First-principles data

RPBE//rev-vdW-DF2 gives the reaction Ru(CH2C(CH)CH2)(CO)3* → Ru(CO)3* + CH2C(CH)CH2* on Ru(10-11) (remark: only an estimate, as no saddle converged) an activation energy from the adsorbed reactant of 0.46 eV. r2SCAN+rVV10//rev-vdW-DF2 predicts that the reaction Mo(PhEt)2* → Mo(cyclo[C(CHCH3)CHCHCHCHCH])(PhEt)* + H* on Mo(110) precovered with 4.6 H per nm² (1.75 nm² cell, PhEt: ethylbenzene) (remark: the same calculation in rev-vdW-DF2 missed its lab check on clean surfaces' barriers) has an activation energy from the adsorbed reactant of 0.23 eV and a ΔE<sub>TS</sub> relative to the clean surface (gas-phase reference for both) of 0.10 eV. rev-vdW-DF2 gives decomposition of adsorbed CF<sub>3</sub>C(O)<sub>2</sub>CC(CF<sub>3</sub>)O to adsorbed CC(CF<sub>3</sub>)O and adsorbed CF<sub>3</sub>C(O)O on the Rh(211) surface (remark: this method missed its lab check) an activation energy from the adsorbed reactant of 0.31 eV.